[DFT-r2SCAN] C3H10CdCl2O2S (Pna2_1): r2SCAN-calculated gap in the absence of spin-orbit effects = 4.74 eV
[DFT-r2SCAN] Ag2Zn4Al3 (C2/m): density of states at the Fermi energy = 0.28 per eV per atom
[DFT-r2SCAN] Ba3(CO3)Cl4 (Pnma): electron effective mass = 1.30 m_0
[r2SCAN+rVV10] KNp2Se6 (Immm): free-carrier plasma energy without interband screening = 0.89 eV, lowest plasmon energy = 16.20 eV, solar absorptance of an opaque sample = 77 %, light transmittance τ_v of a 10 nm layer = 71 %, ⟨ε_2^inter⟩ (800–2500 nm) = 3.2
[DFT-r2SCAN] YCuSnSeS2 (Cmcm): energy separation between the two highest valence bands = 0.00 eV
[r2SCAN+rVV10] Cs2YP2S7 (C2): energy separation between the two highest valence bands = 0.02 eV
[DFT-r2SCAN] GaRhO4 (P21/c): average Bader volume per Ga atom = 6.9 Å³, average Bader volume per Rh atom = 10.2 Å³, average Bader volume per O atom = 11.1 Å³
[r2SCAN+rVV10] ZrNbSe4 (C2/m): real part of the dielectric function at 633 nm = 2.2, Im(ε) at 633 nm = 8.3